Simulation summary

formula	space group	system	functional	energy relative to the P1 order with 67% unlike pairs [meV/atom]
Ag2CdGeTe3S	Cm	Cm order with 50% unlike pairs	HSE06	5.862